Simulation summary

Formula, System, Theory, Remark, Result
"hydroxylated m-HfO2(-111) surface with terminal OH, bridging OH and H2O coverages of 2.3, 2.3 and 2.3 nm⁻²", "F atom (bonded to Mo; accepting an H bond from O) of intact adsorbed MoF6, θ = 0.76 nm⁻²", HSE06 ΔSCF on r2SCAN+rVV10 geometries, "not checked against measurements; a bond of the surface opens; less sure, as electrons probably drifted into a level that the hole pulls down", core-level F 1s binding-energy shift (relative to F bonded to Mo in gaseous MoF6) -2.96 eV
unpassivated silicon (100) in the p(2×2) tilted-dimer structure, "F atom (bonded to C; one of 6 alike) of intact adsorbed hexafluoroacetylacetone (enol), θ = 0.85 nm⁻²", PBEsol ΔSCF on r2SCAN+rVV10 geometries, not checked against measurements, "core-level F 1s binding-energy shift (relative to F bonded to C in gaseous Hhfac, a mean over 6 such atoms) -1.45 eV"
"fluorinated wurtzite ZnO(10-10), with 11.9 F per nm²", "F atom (bonded to 3 Zn of the surface) of reacted F2 (split into 2 × F (on Zn)), coverage 0.75 per nm²", PBEsol ΔSCF on r2SCAN+rVV10 geometries, "not checked against measurements; the surface is metastable, as it has a lower form; other products may be lower", core-level F 1s binding-energy shift (relative to F bonded to F in gaseous F2) -5.12 eV
clean TiN(100), "F atom (bonded to Ta, and to Ti of the surface; one of 4 alike) of intact adsorbed TaF5, θ = 0.86 nm⁻²", r2SCAN ΔSCF on r2SCAN+rVV10 geometries, not checked against measurements, "core-level F 1s binding-energy shift (relative to F bonded to Ta in gaseous TaF5, a mean over 5 such atoms, after adding the adsorbate-free surface's work function) -4.48 eV; initial-state part of the F 1s shift (relative to F bonded to Ta in gaseous TaF5, a mean over 5 such atoms, after adding the adsorbate-free surface's work function) -1.70 eV; final-state (screening) part of the F 1s shift (relative to F bonded to Ta in gaseous TaF5, a mean over 5 such atoms, after adding the adsorbate-free surface's work function) -2.78 eV"
α-cristobalite SiO2(101) with 4.9 single silanols per nm², "F atom (in ClF2; bonded to Cl; F-Cl 1.64 Å) of reacted ClF3 (split into ClF2HO (with OH from the slab, with no bond to the surface) and F (on Si)), coverage 0.61 per nm²", PBEsol ΔSCF on r2SCAN+rVV10 geometries, "not checked against measurements; other products may be lower; less sure, as electrons probably drifted into a level that the hole pulls down", "core-level F 1s binding-energy shift (relative to F bonded to Cl in gaseous ClF3, a mean over 3 such atoms) -0.95 eV"
4H-carborundum, "Be_Si–F_C complex, 4H polytype, charge +1, on the C site with 4 Si at 1.89 Å and the Si site with 4 C at 1.89 to 1.90 Å, atom: F with 2 Si at 1.91 to 1.92 Å, part of the defect", PBEsol ΔSCF on r2SCAN geometries, "such values missed their lab check, which had only other elements", core-level F 1s binding-energy shift (relative to F on C's site at charge +1) 0.20 eV
hydroxyl-covered monoclinic ZrO2(-111) with a bridging OH density of 4.5 × 10¹⁴ cm⁻², "F atom (bonded to C, and to Zr of the surface) of intact adsorbed CHF3, θ = 0.75 nm⁻²", r2SCAN ΔSCF on r2SCAN+rVV10 geometries, not checked against measurements, core-level F 1s binding-energy shift (relative to F bonded to C in gaseous CHF3) -1.27 eV; initial-state part of the F 1s shift (relative to F bonded to C in gaseous CHF3) 0.50 eV; final-state (screening) part of the F 1s shift (relative to F bonded to C in gaseous CHF3) -1.77 eV
Mo(110) slab with a p(2×1) array of O adatoms in threefold-coordinated hollows (½ monolayer), "F atom (bonded to 3 Mo of the surface; one of 2 alike) of reacted ClF3 (split into Cl (on Mo) and 3 × F (on Mo)), θ = 0.89 nm⁻²", RPBE ΔSCF on r2SCAN+rVV10 geometries, not checked against measurements; other products may be lower, "core-level F 1s binding-energy shift (relative to F bonded to Cl in gaseous ClF3, a mean over 3 such atoms, after adding the adsorbate-free surface's work function) -3.62 eV"